crystal	case	theory	result
[Ge(C3H2O4)2(OH)2]²⁻(aq)	octahedral, singlet, ligand bound by 4 carboxyl O; ligand, in any protonation state: malonate	ωB97M-V/SMD//B3LYP-D4 with no outer waters	HOMO energy -9.993 eV; LUMO energy (may be a diffuse state) 0.827 eV; continuum solvation energy -725.3 kJ/mol; dipole moment (about the center of mass) 6.71 D
aqueous [As(H2PO4)2(OH)]	trigonal pyramidal, singlet, ligand bound by 2 phosphoryl O, protonated at phosphoryl O ×4; ligand, in any protonation state: phosphate	ωB97M-V/SMD//B3LYP-D4 with no outer waters	HOMO energy -11.258 eV; LUMO energy (may be a diffuse state) 0.809 eV; continuum solvation energy -105.4 kJ/mol; dipole moment 7.37 D
[Ni(NH3)3(H2O)3]³⁺ dissolved in water	octahedral, doublet	ωB97M-V/SMD//B3LYP-D4 with no outer waters	HOMO energy -11.842 eV; LUMO energy (may be a diffuse state) -2.761 eV; continuum solvation energy -1926.4 kJ/mol; dipole moment (about the center of mass) 3.39 D
aqueous [GeOF(OH)]²⁻	trigonal pyramidal, singlet	ωB97M-V/SMD//B3LYP-D4 with no outer waters	HOMO energy -7.300 eV; LUMO energy (may be a diffuse state) 1.570 eV; continuum solvation energy -991.0 kJ/mol; dipole moment (about the center of mass) 7.88 D
aqueous species Ag(C3H3N2)2⁻	linear, singlet, ligand bound by 2 ring N; ligand, in any protonation state: pyrazole	ωB97M-V/SMD//B3LYP-D4 with no outer waters	HOMO energy -8.635 eV; LUMO energy (may be a diffuse state) 1.172 eV; continuum solvation energy -202.3 kJ/mol; dipole moment (about the center of mass) 3.33 D
[RuO2(C6H6O7)(H2O)](aq)	trigonal bipyramidal, triplet, ligand bound by 1 alcohol O and 1 carboxyl O, protonated at carboxyl O ×2; ligand, in any protonation state: citrate	ωB97M-V/SMD//B3LYP-D4 with no outer waters	HOMO energy -10.321 eV; LUMO energy (may be a diffuse state) -2.193 eV; continuum solvation energy -205.2 kJ/mol; dipole moment 18.84 D
aqueous [AsO(C2H3O2)(OH)]⁻	trigonal pyramidal, singlet, ligand bound by 1 carboxyl O; ligand, in any protonation state: acetate	ωB97M-V/SMD//B3LYP-D4 with no outer waters	HOMO energy -9.068 eV; LUMO energy (may be a diffuse state) 1.202 eV; continuum solvation energy -284.2 kJ/mol; dipole moment (about the center of mass) 5.59 D
aqueous-phase [Zn(C6H8N3O2)(H2O)3]+	octahedral, singlet, ligand bound by 1 amine N, 1 carboxyl O and 1 ring N, protonated at ring N; ligand, in any protonation state: L-histidinate	ωB97M-V/SMD//B3LYP-D4 with no outer waters	HOMO energy -8.965 eV; LUMO energy (may be a diffuse state) 0.446 eV; continuum solvation energy -375.1 kJ/mol; dipole moment (about the center of mass) 16.99 D
[Fe(H3SiO4)(OH)(H2O)4](aq)	octahedral, quintet, ligand bound by 1 O, protonated at O ×3; ligand, in any protonation state: silicate	ωB97M-V/SMD//B3LYP-D4 with no outer waters	HOMO energy -8.014 eV; LUMO energy (may be a diffuse state) 0.481 eV; continuum solvation energy -225.3 kJ/mol; dipole moment 16.22 D
aqueous species Zr(C6H5O7)(OH)2(H2O)2⁻	capped octahedral, singlet, ligand bound by 1 alcohol O and 2 carboxyl O, protonated at carboxyl O; ligand, in any protonation state: citrate	ωB97M-V/SMD//B3LYP-D4 with no outer waters	HOMO energy -9.634 eV; LUMO energy (may be a diffuse state) 0.680 eV; continuum solvation energy -360.9 kJ/mol; dipole moment (about the center of mass) 16.01 D
aqueous species Fe(C6H4O2)(OH)(H2O)2⁻	distorted trigonal bipyramidal, quintet, ligand bound by 2 phenolic O; ligand, in any protonation state: catecholate	ωB97M-V/SMD//B3LYP-D4 with no outer waters	HOMO energy -6.875 eV; LUMO energy (may be a diffuse state) 0.733 eV; continuum solvation energy -358.0 kJ/mol; dipole moment (about the center of mass) 9.17 D
[Pd(C2O4)2]²⁻(aq)	square planar, singlet, ligand bound by 4 carboxyl O; ligand, in any protonation state: oxalate	ωB97M-V/SMD//B3LYP-D4 with no outer waters	HOMO energy -9.502 eV; LUMO energy (may be a diffuse state) 0.309 eV; continuum solvation energy -690.8 kJ/mol; dipole moment (about the center of mass) 0.00 D